crystal & symmetry & method & maximum first-shell bond length around iron [angstrom] \\
\hline
Fe$_2$CoAl$_2$Ga$_2$ & Fmmm & DFT (r2SCAN) & 2.445 \\